Simulation summary

We ran PBE0@PBE on zinc-blende CdSe (F-43m) and found that its calculated band-gap energy is 2.10 eV. Measurements on CdSe (F-43m) find a band gap of 1.67 eV (zincblende).